Calculated properties

With r2SCAN, we obtain for La₈NiCu₂ in C2/m a bulk modulus of 39 GPa.